First-principles data

When CrScC2 (space group P4/nmm, No. 129) is calculated with mBEEF, the formation energy is -0.20 eV/atom.

We ran WC on Cu3Au-type InPt3 and found that its calculated band gap is 0.00 eV. When it is measured, the band gap is 0 eV (Cu3Au type, a metal, no gap).

When WTiN2 (space group P3m1, No. 156) (ε = +1.6% along [1-100], all other strain components zero) is calculated with LAK, the density of states within about 0.2 eV of the Fermi level is 0.577 states/eV per atom.

When CuOF (space group C2/m) is calculated with PBEsol, the formation energy is -0.71 eV/atom.